DFT results

| Compound | Space group | System | Method | Result |
|---|---|---|---|---|
| NbAlMg₂O₆ | #146 | R3 order with 46% unlike pairs | PBE | cell length a 5.091 angstrom; lattice constant c 14.01 angstrom; density ρ 4.191 g/cm³; avg. NN distance rNN 1.931 angstrom |
| TiHfSr₂O₆ | #38 | - | PBE | cell length a 8.001 angstrom; lattice constant b 5.765 angstrom; lattice constant c 5.819 angstrom; density ρ 6.156 g/cm³; avg. NN distance rNN 2.087 angstrom; minimum first-shell distance around Hf 2.026 angstrom |
| Sn₂ZnCdO₆ | #146 | - | PBEsol | cell length a 5.415 angstrom; lattice constant c 14.42 angstrom; density ρ 6.956 g/cm³; avg. NN distance rNN 2.065 angstrom; minimum first-shell distance around O 2.044 angstrom; maximum distance from O to its first-shell neighbors 2.293 angstrom |
| CdPbTe₂ | #187 | at 4.5 GPa | rev-vdW-DF2 | cell length a 4.034 angstrom; density ρ 7.175 g/cm³; avg. NN distance rNN 2.815 angstrom; minimum first-shell distance around Te 2.760 angstrom; maximum distance from Te to its first-shell neighbors 2.980 angstrom; volume change -20.26 % |